| crystal | space group | system | functional | remark | result |
|---|---|---|---|---|---|
| RuMo₃ | P2₁/m, No. 11 | at p = 12 GPa | DFT-r2SCAN | - | first-shell Mo bond distance (max.) 2.941 angstrom; volumetric strain -4.039 % |
| Y₃NbO₇ | Pnma, No. 62 | - | DFT-r2SCAN | - | E_form -3.64 eV atom⁻¹ |
| InSnP | I4mm, No. 107 | - | DFT-HSE06 | doubtful: it includes the strain energy of another functional's geometry | E_form 0.21 eV atom⁻¹ |
| TlSbTe2 | R-3m | at 3 GPa | SCAN0 | doubtful: the run may have ended in a false, metastable or unconverged electronic or spin state | theoretical VBM–CBM gap 0.25 eV |
| Ti₅Pt₃Ni₂Ge₅ | C2, No. 5 | at p = 5 GPa | GW (G0W0 from r2SCAN) | - | theoretical lowest direct band-gap energy E_dir 1.265 eV |
| CdAl₄Se₇ | C2/c, No. 15 | - | SevenNet-0+D3(BJ) (machine-learned potential) | - | E_form -0.75 eV atom⁻¹ |
| GdPd₂In₃ | P6/mmm, No. 191 | - | MGGAC | - | magnetic moment 1.23 μB/atom |
| MgAu₅Ag₂ | I4/mmm, No. 139 | -0.75% biaxial strain parallel to (100) | DFT-PBEsol | - | V/N 16.7 A^3/atom |